Simulation summary

| formula | space group | system | functional | remark | result |
|---|---|---|---|---|---|
| rhombohedral graphite (C) | R-3m | sheet, 4 layers | rev-vdW-DF2 | - | mean NN distance 1.423 Å; z_max − z_min of the atomic positions 10.03 Å; mean interlayer d-spacing 3.343 Å |
| rock-salt SnSe | Fm-3m | (001) face, thickness t = 9.0 Å | DFT (PBE) | - | mean NN distance 2.925 Å; film thickness t from the outermost nuclear positions 5.892 Å; min. internuclear distance 2.904 Å |
| hexagonal CoMn | P-6m2 | (11-20) face, thickness t = 4.9 Å | DFT (PBEsol) | doubtful | mean NN distance 2.293 Å; film thickness t from the outermost nuclear positions 3.434 Å; min. internuclear distance 2.277 Å |
| trigonal MoYSe3 | P3m1 | two-dimensional (2D) nanosheet, number of layers: 1 | PBE+D3(BJ) | - | mean NN distance 2.544 Å; z_max − z_min of the atomic positions 6.637 Å; lattice parameter a 3.955 Å |
| rhombohedral NiCdSe2 | R3m | (11-20) face, thickness t = 6.1 Å | DFT (PBE) | - | mean NN distance 2.383 Å; film thickness t from the outermost nuclear positions 4.933 Å; min. internuclear distance 2.290 Å |
| rhombohedral CrCuS2 | R3m | (11-20) face, thickness t = 3.5 Å | DFT (PBE) | - | mean NN distance 2.251 Å; film thickness t from the outermost nuclear positions 2.127 Å; min. internuclear distance 2.236 Å |
| rhombohedral PdCo | R-3m | (10-10) face, thickness t = 5.3 Å | DFT (PBEsol) | - | mean NN distance 2.451 Å; film thickness t from the outermost nuclear positions 4.626 Å; min. internuclear distance 2.363 Å |
| monoclinic Cr3Se4 | C2/m | (110) surface, 10.5 Å film | DFT (PBE) | - | mean NN distance 2.486 Å; film thickness t from the outermost nuclear positions 9.424 Å; min. internuclear distance 2.428 Å |
| ZnTiMoO6 | Cm | (010) surface, 7.3 Å film | DFT (LDA) | - | mean NN distance 1.800 Å; film thickness t from the outermost nuclear positions 5.989 Å; min. internuclear distance 1.693 Å |
| CdZnCl4 | P2/m | sheet, 1 layer | PBE+D3(BJ) | - | mean NN distance 2.515 Å; z_max − z_min of the atomic positions 2.885 Å; lattice parameter a 3.691 Å; lattice constant b 6.450 Å |
| orthorhombic VTiO4 | Pmn21 | (100) face, thickness t = 7.4 Å | DFT (PBEsol) | - | mean NN distance 1.760 Å; film thickness t from the outermost nuclear positions 5.957 Å; min. internuclear distance 1.699 Å |
| trigonal Al2GaCo2 | P3m1 | (11-20) face, thickness t = 6.0 Å | DFT (PBEsol) | - | mean NN distance 2.376 Å; film thickness t from the outermost nuclear positions 4.063 Å; min. internuclear distance 2.317 Å |
| ZrWC2 | P-6m2 | (11-20) surface, 9.3 Å film | DFT (PBEsol) | - | mean NN distance 2.134 Å; film thickness t from the outermost nuclear positions 7.965 Å; min. internuclear distance 2.023 Å |
| orthorhombic ordered GeS0.5Se0.5 | Pmc21 | two-dimensional (2D) nanosheet, 2 monolayers | rev-vdW-DF2 | - | mean NN distance 2.480 Å; z_max − z_min of the atomic positions 7.999 Å; mean interlayer d-spacing 5.375 Å |
| orthorhombic ordered ZnS0.6Se0.2Te0.2 | Imm2 | (100) face, thickness t = 8.0 Å | DFT (PBE) | - | mean NN distance 2.359 Å; film thickness t from the outermost nuclear positions 6.949 Å; min. internuclear distance 2.295 Å |
| trigonal InCuS2 | P3m1 | (11-20) face, thickness t = 5.9 Å | DFT (PBE) | - | mean NN distance 2.332 Å; film thickness t from the outermost nuclear positions 4.322 Å; min. internuclear distance 2.249 Å |